AuSc, (110)-oriented film, roughly 14 angstroms thick
functional: DFT-PBEsol
WF: 3.71 eV

Al3AuRu2 (space group P4/mmm), (1 1 0) slab, 10.9 Å slab
functional: DFT-PBEsol
WF: 4.83 eV

PdPtZn4 (space group C2/m), (1 0 0) slab, 12.2 Å slab
functional: DFT-HSE06
remark: doubtful
WF: 3.80 eV

HfN4Ti7 (space group Imm2), (0 1 0) slab, 6.9 Å slab
functional: HISS
WF: 3.50 eV

hafnium digermanide, (100)-oriented film, approximately 8 Å thick, with Sn on the outermost Ge sites
functional: DFT-r2SCAN
WF: 4.48 eV

C2N2TaTi3 (space group R-3m), (11-20) slab, 7.6 Å slab
functional: SCAN+rVV10
WF: 3.60 eV

GaSc2Zn (space group Fm-3m), (1 1 0) slab, 7.0 Å slab
functional: DFT-r2SCAN
WF: 4.02 eV

Ca2Sr5 (space group C2/c), (0 0 1) slab, 10.6 Å slab
functional: SOGGA
WF: 2.54 eV

Ge2Ru2Sr (space group Fddd), (0 0 1) slab, 9.7 Å slab
functional: rMS-RPBEl
WF: 3.09 eV

Ag3Mg2O6Pt, (010)-oriented film, film thickness ca. 14 Å, Miller–Bravais indices {11-20} in the hexagonal parent, Sr substitution at the outermost Mg positions
functional: DFT-PBEsol
WF: 3.07 eV

Ga2PdRu, (110)-oriented film, approximately 9 Å thick, with Sn on the outermost Ga sites
functional: DFT-r2SCAN
WF: 4.32 eV

Au4Ta (space group I4/mmm), (1 1 0) slab, 6.2 Å slab
functional: HSE12s
WF: 4.64 eV

Hf3N6Sc2Y (space group C2/m), (0 1 0) slab, 14.4 Å slab
functional: DFT-r2SCAN
WF: 2.59 eV

La2Ni (space group C2/m), (1 1 0) slab, 10.5 Å slab
functional: DFT-HSE06
WF: 2.69 eV

LaZr8 (space group I4/mmm), (001) surface, 4.5 Å film
functional: DFT-PBEsol
WF: 3.74 eV

AgTiZr, (100)-oriented film, roughly 9 angstroms thick
functional: DFT-r2SCAN
WF: 3.39 eV

SrZn2 (space group P63/mmc), (10-10) surface, 10.0 Å film
functional: HSEsol
WF: 2.46 eV

Y2ZrP3 (space group I4/mmm), (100) surface, 3.9 Å film
functional: DFT (LDA)
WF: 3.62 eV

tetragonal germanium phosphide (space group I4mm), (1 1 0) slab, 7.5 Å slab
functional: HISS
WF: 4.81 eV

VW2 (space group I4/mmm), (0 0 1) slab, 18.5 Å slab
functional: DFT-HSE06
WF: 4.29 eV

C5Ge2Si3, 2D slab
functional: DFT (LDA)
remark: doubtful
WF: 4.69 eV

Cu5Mo (space group P4/mmm), (1 1 0) slab, 9.0 Å slab
functional: r²SCAN+D3(BJ)
WF: 4.42 eV

Sc4ZrPd5 (space group P4/mmm), (110) surface, 4.6 Å film
functional: DFT-HSE06
WF: 3.36 eV

Zr4CSb2As, (11-20) film, about 7 Å thick, with Sn for the outermost Sb
functional: DFT-PBEsol
WF: 3.91 eV